First-principles data

Formula; Symmetry; System; Method; Result
Fe₃Co₂Ni₅; P3m1; -; EAM (force field); softest optical mode frequency at q = 0 (negative if unstable) 35.37 cm-1
Au2Pb; Fd-3m; -1% biaxial strain in the (001) plane; PBEsol; softest optical mode frequency at q = 0 (negative if unstable) -28.79 cm-1
Sn₇S₅Se₂; C2/m; -; MACE-MPA-0 (machine-learned potential); softest optical mode frequency at q = 0 (negative if unstable) -41.58 cm-1
YTiPt₆; P4/mmm; -; HSE03; softest optical mode frequency at q = 0 (negative if unstable) 83.71 cm-1
AuAlTeSe; P4mm; -; SevenNet-l3i5 (machine-learned potential); softest optical mode frequency at q = 0 (negative if unstable) -79.34 cm-1
Hf₂CrSi₂; C2/m; -; PET-OMat-S (machine-learned potential); softest optical mode frequency at q = 0 (negative if unstable) 87.44 cm-1
C₁₀H₄Br₂N₄S₄; P2₁/c; -; rVV10; softest optical mode frequency at q = 0 (negative if unstable) 29.65 cm-1
SrPbZrVO₆; F-43m; -; PET-OMat-S (machine-learned potential); softest optical mode frequency at q = 0 (negative if unstable) -120.0 cm-1
C₁₀H₂₂MnN₄O₁₆P₄; P-1; at a pressure of 5 GPa; r2SCAN+rVV10; softest optical mode frequency at q = 0 (negative if unstable) 65.17 cm-1
La₂AlO₂; I4/mmm; -; MACE-MPA-0 (machine-learned potential); softest optical mode frequency at q = 0 (negative if unstable) 48.62 cm-1
Ga3Y4BN8; P3m1; -; PET-OMat-S (machine-learned potential); softest optical mode frequency at q = 0 (negative if unstable) -327.4 cm-1
Bi3TiAl2O9; P-3m1; -; MACE-MPA-0 (machine-learned potential); softest optical mode frequency at q = 0 (negative if unstable) -138.6 cm-1
Al₃PAs₂; P-3m1; -; GFN1-xTB (tight binding); softest optical mode frequency at q = 0 (negative if unstable) 100.9 cm-1
Sr₂SiCN₄; C2/m; -; PBEsol; "softest optical mode frequency at q = 0 (negative if unstable) 104.1 cm-1; average high-frequency dielectric constant 4.019; orientationally averaged refractive index in the long-wavelength limit 2.005"
Ni₃Mo₂Al; P4/mmm; -; HSE06; softest optical mode frequency at q = 0 (negative if unstable) 109.5 cm-1
Fe₄Pt₃Mn; C2/m; -; PET-OMat-S (machine-learned potential); softest optical mode frequency at q = 0 (negative if unstable) 85.59 cm-1